Computed values

MS2 run on ceria (CeO2) (Fm-3m), -2% biaxial strain in the (111) plane (remark: doubtful) finished: m_e* = 3.41 m₀
SevenNet-0 (machine-learned potential) run on GaAl2P2As (Cm), +1% biaxial strain in the (001) plane finished: V/N = 22 Å³ per atom
r2SCAN meta-GGA run on Au2In6Sn (P-3m1), +2.4% biaxial strain in the (0001) plane finished: V/N = 27 Å³ per atom
DFT (PBEsol) run on MoSeTe, sheet, +4.8% biaxial strain in its plane finished: E_strained − E_unstrained = 53.33 meV per atom, mean normal membrane stress (tension positive) = 5.009 N/m
PBE+D3(BJ) run on HfNI (R-3m) (remark: without LO-TO splitting) finished: highest optical phonon frequency at Γ = 596 cm^-1
DFT (PBE) run on Dy5V3C (Cmcm) finished: V/N = 24 Å³ per atom
DFT (PBEsol) run on B2 AuLi (remark: doubtful) finished: V/N = 15 Å³ per atom
vdW-DF-C09 run on rutile IrO2, -0.75% biaxial strain in the (001) plane finished: electronic DOS in a window of about ±0.2 eV centered on the Fermi energy = 0.464 states/eV per atom, E_strained − E_unstrained = 1.805 meV per atom, mean biaxial stress (tension positive) = -3.809 GPa